* Mg3Pd4Au (No. 65): Meep, on r2SCAN dense-line contrast of the mask 96.0 %, reticle-induced offset in best focus between two pitches 10.7 nm